DFT results

the gas-phase reaction Al(N(CH3)2)2(hfac) → Al(N(CH3)2)(hfac) + N(CH3)2 (hfac: hexafluoroacetylacetonate) was studied in a collision-limit estimate on PBE0-D3(BJ) with Lindemann falloff (remark: not checked against measurements), where its log10 of the upper limit to the rate constant in s⁻¹ at 300 °C in 100 Pa of N2 equals -5.5. the gas-phase reaction CH3C(CH3)2CH3 → CH3C(CH2)(CH3)CH3 + H was studied in a collision-limit estimate on CCSD(T)//PBE0-D3(BJ) with Lindemann falloff (remark: not checked against measurements), where its log10 of the upper limit to the rate constant in s⁻¹ at 300 °C in 100 Pa of N2 equals -20.5. the gas-phase reaction SiH2I2 → SiH2I + I was studied in a collision-limit estimate on CCSD(T)//PBE0-D3(BJ) with Lindemann falloff (remark: not checked against measurements), where its log10 of the upper limit to the rate constant in s⁻¹ at 300 °C in 100 Pa of N2 equals -12.9. Within a collision-limit estimate on r2SCAN-D4//PBE0-D3(BJ) with Lindemann falloff, the gas-phase reaction Al(N(CH3)2)2(Me-amd) → Al(N(CH3)2)2 + Me-amd (Me-amd: N,N'-dimethylacetamidinate) (remark: not checked against measurements) is found to have a log10 of the upper limit to the rate constant in s⁻¹ at 300 °C in 100 Pa of N2 of -21.6. the gas-phase reaction Ru(chd)(CO)3 → Ru(CO)3 + chd (chd: 1,3-cyclohexadiene) was studied in a collision-limit estimate on ωB97M-V//PBE0-D3(BJ) with Lindemann falloff (remark: not checked against measurements), where its log10 of the upper limit to the rate constant in s⁻¹ at 300 °C in 100 Pa of N2 equals -3.9. the gas-phase reaction CH2CHCHO → CH2CH + HCO was studied in a collision-limit estimate on ωB97M-V//PBE0-D3(BJ) with Lindemann falloff (remark: not checked against measurements), where its log10 of the upper limit to the rate constant in s⁻¹ at 300 °C in 100 Pa of N2 equals -18.3. the gas-phase reaction RuCl2(CO)3 → RuCl(CO)3 + Cl was studied in a collision-limit estimate on CCSD(T)//PBE0-D3(BJ) with Lindemann falloff (remark: not checked against measurements), where its log10 of the upper limit to the rate constant in s⁻¹ at 300 °C in 100 Pa of N2 equals -9.2. the gas-phase reaction H2O2 → 2 OH was studied in a collision-limit estimate on PBE0-D3(BJ) with Lindemann falloff (remark: not checked against measurements), where its log10 of the upper limit to the rate constant in s⁻¹ at 300 °C in 100 Pa of N2 equals -7.5. the gas-phase reaction WOCl4 → WCl4 + O was studied in a collision-limit estimate on ωB97M(2)//PBE0-D3(BJ) with Lindemann falloff (remark: not checked against measurements), where its log10 of the upper limit to the rate constant in s⁻¹ at 300 °C in 100 Pa of N2 equals -37.5. the gas-phase reaction W((CH3)3CN)2(N(CH3)2)2 → W(CH3C(CH3)N)((CH3)3CN)(N(CH3)2)2 + CH3 was studied in a collision-limit estimate on r2SCAN-D4//PBE0-D3(BJ) with Lindemann falloff (remark: not checked against measurements), where its log10 of the upper limit to the rate constant in s⁻¹ at 300 °C in 100 Pa of N2 equals -3.6. Within a collision-limit estimate on ωB97M(2)//PBE0-D3(BJ) with Lindemann falloff, the gas-phase reaction Hf(N(CH3)2)4 → Hf(N(CH3)2)3(CH3N) + CH3 (remark: not checked against measurements) is found to have a log10 of the upper limit to the rate constant in s⁻¹ at 300 °C in 100 Pa of N2 of -12.9. Within a collision-limit estimate on CCSD(T)//PBE0-D3(BJ) with Lindemann falloff, the gas-phase reaction Rh(hfac)(CO)2 → Rh(CO)2 + hfac (hfac: hexafluoroacetylacetonate) (remark: not checked against measurements) is found to have a log10 of the upper limit to the rate constant in s⁻¹ at 300 °C in 100 Pa of N2 of -18.6. Within transition-state theory on r2SCAN-D4//PBE0-D3(BJ) with Lindemann falloff, the gas-phase reaction Al(CH3CH(CH2)CH3)2Cp → Al(CH3CH(CH2)CH3)(CH3)Cp + CH3CHCH2 (remark: the same calculation in ωB97M-V missed its lab check on main-group rates; a bond opens before this saddle, over an unknown barrier) is found to have a log10 of the upper limit to the rate constant in s⁻¹ at 300 °C in 100 Pa of N2 of -1.8. Within transition-state theory on ωB97M-V//PBE0-D3(BJ) with Lindemann falloff, the gas-phase reaction Ni(CH2CHCH2)Cp → Ni + cyclo[CH(CH2CHCH2)CHCHCHCH] (remark: this method missed its lab check on main-group rates; the saddle lies below the separated products; unsure, as CCSD(T) disagrees; a ground state's spin is unsure; the products need a change of spin) is found to have a log10 of the upper limit to the rate constant in s⁻¹ at 300 °C in 100 Pa of N2 of -10.7. the gas-phase reaction Ir(EtCp)(chd) → Ir(EtCp) + chd (chd: 1,3-cyclohexadiene) was studied in a collision-limit estimate on PBE0-D3(BJ) with Lindemann falloff (remark: not checked against measurements; the products need a change of spin), where its log10 of the upper limit to the rate constant in s⁻¹ at 300 °C in 100 Pa of N2 equals -20.5. the gas-phase reaction HCl → Cl + H was studied in a collision-limit estimate on PBE0-D3(BJ) with Lindemann falloff (remark: not checked against measurements), where its log10 of the upper limit to the rate constant in s⁻¹ at 300 °C in 100 Pa of N2 equals -31.2. Within a collision-limit estimate on ωB97M(2)//PBE0-D3(BJ) with Lindemann falloff, the gas-phase reaction Ru(C2H5)Cp(CO)2 → Ru(C2H5)Cp(CO) + CO (remark: not checked against measurements; the bound may be far too high) is found to have a log10 of the upper limit to the rate constant in s⁻¹ at 300 °C in 100 Pa of N2 of 4.7. Within a collision-limit estimate on CCSD(T)//PBE0-D3(BJ) with Lindemann falloff, the gas-phase reaction cyclo[C(CH(CH3)2)CH2CH2C(CH3)CHCH] → cyclo[C(CH(CH3)2)CHCH2C(CH3)CHCH] + H (remark: not checked against measurements) is found to have a log10 of the upper limit to the rate constant in s⁻¹ at 300 °C in 100 Pa of N2 of -12.4. Within a collision-limit estimate on ωB97M-V//PBE0-D3(BJ) with Lindemann falloff, the gas-phase reaction cyclo[CH2CHCHCH2CHCHCHCH] → cyclo[CH2CHCHCHCHCHCHCH] + H (remark: not checked against measurements) is found to have a log10 of the upper limit to the rate constant in s⁻¹ at 300 °C in 100 Pa of N2 of -11.8. Within a collision-limit estimate on ωB97M(2)//PBE0-D3(BJ) with Lindemann falloff, the gas-phase reaction CH2C(OH)CHCO → CH2C(O)CHCO + H (remark: not checked against measurements) is found to have a log10 of the upper limit to the rate constant in s⁻¹ at 300 °C in 100 Pa of N2 of -14.0. Within a collision-limit estimate on r2SCAN-D4//PBE0-D3(BJ) with Lindemann falloff, the gas-phase reaction AlHCl2 → AlHCl + Cl (remark: not checked against measurements) is found to have a log10 of the upper limit to the rate constant in s⁻¹ at 300 °C in 100 Pa of N2 of -30.8. Within a collision-limit estimate on r2SCAN-D4//PBE0-D3(BJ) with Lindemann falloff, the gas-phase reaction AlH3 → AlH2 + H (remark: not checked against measurements) is found to have a log10 of the upper limit to the rate constant in s⁻¹ at 300 °C in 100 Pa of N2 of -18.9. Within a collision-limit estimate on PBE0-D3(BJ) with Lindemann falloff, the gas-phase reaction Ru(EtCp)(dmpd) → Ru(cyclo[C(CH2)CHCHCHCH])(dmpd) + CH3 (dmpd: 2,4-dimethylpentadienyl) (remark: not checked against measurements) is found to have a log10 of the upper limit to the rate constant in s⁻¹ at 300 °C in 100 Pa of N2 of -10.5. Within a collision-limit estimate on ωB97M-V//PBE0-D3(BJ) with Lindemann falloff, the gas-phase reaction AlH2(CH3O) → AlH2 + CH3O (remark: not checked against measurements) is found to have a log10 of the upper limit to the rate constant in s⁻¹ at 300 °C in 100 Pa of N2 of -26.2. the gas-phase reaction Pt(CH3)2(CO)2 → Pt(CH3)2(CO) + CO was studied in a collision-limit estimate on r2SCAN-D4//PBE0-D3(BJ) with Lindemann falloff (remark: not checked against measurements), where its log10 of the upper limit to the rate constant in s⁻¹ at 300 °C in 100 Pa of N2 equals 3.0. Within a collision-limit estimate on r2SCAN-D4//PBE0-D3(BJ) with Lindemann falloff, the gas-phase reaction CF2CO → CF2 + CO (remark: not checked against measurements) is found to have a log10 of the upper limit to the rate constant in s⁻¹ at 300 °C in 100 Pa of N2 of 5.1. the gas-phase reaction Zn(C2H5)(acac) → Zn(acac) + C2H5 (acac: acetylacetonate) was studied in a collision-limit estimate on r2SCAN-D4//PBE0-D3(BJ) with Lindemann falloff (remark: not checked against measurements), where its log10 of the upper limit to the rate constant in s⁻¹ at 300 °C in 100 Pa of N2 equals -4.3. the gas-phase reaction MoO2I2 → MoO2I + I was studied in a collision-limit estimate on ωB97M(2)//PBE0-D3(BJ) with Lindemann falloff (remark: not checked against measurements), where its log10 of the upper limit to the rate constant in s⁻¹ at 300 °C in 100 Pa of N2 equals -11.0. Within a collision-limit estimate on ωB97M(2)//PBE0-D3(BJ) with Lindemann falloff, the gas-phase reaction Al(CH2CHCH2)(N(CH3)2)2 → Al(N(CH3)2)2 + CH2CHCH2 (remark: not checked against measurements) is found to have a log10 of the upper limit to the rate constant in s⁻¹ at 300 °C in 100 Pa of N2 of -7.3. the gas-phase reaction WOI4 → WI4 + O was studied in a collision-limit estimate on ωB97M-V//PBE0-D3(BJ) with Lindemann falloff (remark: not checked against measurements; unsure, as CCSD(T) disagrees), where its log10 of the upper limit to the rate constant in s⁻¹ at 300 °C in 100 Pa of N2 equals -29.9. Within a collision-limit estimate on ωB97M(2)//PBE0-D3(BJ) with Lindemann falloff, the gas-phase reaction Al(N(CH3)2)2I → Al(N(CH3)2)I + N(CH3)2 (remark: not checked against measurements) is found to have a log10 of the upper limit to the rate constant in s⁻¹ at 300 °C in 100 Pa of N2 of -14.5. the gas-phase reaction BHI2 → BHI + I was studied in a collision-limit estimate on ωB97M-V//PBE0-D3(BJ) with Lindemann falloff (remark: not checked against measurements), where its log10 of the upper limit to the rate constant in s⁻¹ at 300 °C in 100 Pa of N2 equals -18.4.